Calculated properties

Hf3Zr3FeBi2 (P-62m, #189) was studied in r²SCAN (remark: metallic, and in good metals electrons carry most of the heat), where its bulk over shear modulus equals 1.84, its longitudinal sound speed equals 4.21 km/s, its transverse sound speed equals 2.37 km/s, its mean sound speed equals 2.63 km/s, its Debye temperature equals 280 K and its minimum lattice thermal conductivity equals 0.64 W/(m K). Within r²SCAN, CoCu3Ga6 (P3m1) is found to have a colour CIELAB (L*) of 80, a colour CIELAB (a*) of 5, a colour CIELAB (b*) of -1 and a colour CIELAB (C*) of 5.